First-principles data

crystal  case  method  remark  result
amorphous InGaZnO_x (In/Ga/Zn molar ratio 2/1/2)  O atom (bonded to 2 In and 1 Zn; to 2 In and 2 Zn without the defect; 2.82 Å from the defect) at an O vacancy holding one H (charge -1; as H on metal; the missing O was bonded to 2 Ga and 1 Zn; nearest metals Zn at 1.7 Å, Ga at 1.8 Å, Ga at 2.6 Å, Zn at 2.9 Å and In at 3.2 Å)  LAK on r²SCAN geometries  such values missed their lab check; a learned potential made the glass; it may ionize in a larger cell; metals trap two of the electrons, and in HSE06 such forms are almost never as stable as charge +1; includes a lasting rearrangement of the glass; the sign means little, as η is near 1  C_Q(¹⁷O) -3.25 MHz
aqueous ligand substitution [AsCl₂(OH)] + H⁺ + Cl⁻ → [AsCl₃] + H₂O  -  DLPNO-CCSD(T)/CBS//B3LYP-D4 plus ωB97M-V/SMD solvation with no outer waters and a literature proton hydration energy  not checked against measurements, and ωB97M-V/SMD's mean absolute error on binding constants is 8.1 log units  decimal logarithm of the equilibrium constant K at 25 °C 3.3
pristine Ru(0001)  C atom (bonded to H and 2 C, and to Ru of the surface) of intact adsorbed acetylacetone (enol), coverage 0.99 per nm²  RPBE ΔSCF on r²SCAN+rVV10 geometries  its lab check passed, but had no case like this  carbon 1s electron binding energy below the Fermi level after calibration against a single experimental peak 284.42 eV
amorphous oxide of Ga and Zn in the atomic ratio 1:5  O atom (bonded to 1 Ga and 2 Zn; 3.71 Å from the defect) at an O vacancy holding two H (charge +2; as one H on metal and a hydroxyl; the missing O was bonded to 4 Zn; nearest metals Zn at 2.1 Å, Zn at 2.2 Å, Zn at 2.3 Å, Zn at 2.8 Å and Zn at 3.7 Å)  r2SCAN  not checked against measurements; a learned potential made the glass; without the cell's charged background, about 0.2 eV higher per unit of positive charge; with the core hole its sign may differ  O 1s binding energy shift without final-state effects, relative to the O average in the defect-free film 0.13 eV; initial-state O 1s core-level binding energy shift relative to the same atom in the defect-free structure 0.13 eV